Simulation summary

Al2Ni3Zn in P4/mmm, no. 123 | GAM | density of states within about 0.4 eV of the Fermi level: 0.512 states/eV per atom
CuNb4Si in P4/mcc, no. 124 | r²SCAN+SOC | density of states within about 0.4 eV of the Fermi level: 0.830 states/eV per atom
A15 PdV3, As-on-Pd substitution (As_Pd), 1 in 8 | DFT-r2SCAN | density of states within about 0.4 eV of the Fermi level: 1.111 states/eV per atom
Co2CrGe in Fm-3m, no. 225, neutral vacant Cr site (VCr), 32-atom cell | DFT-r2SCAN | density of states within about 0.4 eV of the Fermi level: 0.631 states/eV per atom | spin polarisation near the Fermi level: 52.15 % | net spin moment of the cell: 26.36 μB | largest spin moment on one atom: 2.111 μB
Rh7Ga in Fm-3m, neutral Ga vacancy, 32-atom cell | r²SCAN+SOC | density of states within about 0.4 eV of the Fermi level: 1.066 states/eV per atom
NiCo2Ge2 in P-6m2, Au substituting for Ni, 1 in 6 | DFT-PBEsol (remark: not the ground state) | density of states within about 0.4 eV of the Fermi level: 0.924 states/eV per atom | spin polarisation near the Fermi level: -33.46 % | net spin moment of the cell: 6.6 μB | largest spin moment on one atom: 1.034 μB
HfWTi2O8 in Cmmm | r²SCAN+D3(BJ)-ATM | density of states within about 0.4 eV of the Fermi level: 0.536 states/eV per atom
Ge3IrSr in Fmm2, no. 42 | DFT (LDA) | density of states within about 0.4 eV of the Fermi level: 0.373 states/eV per atom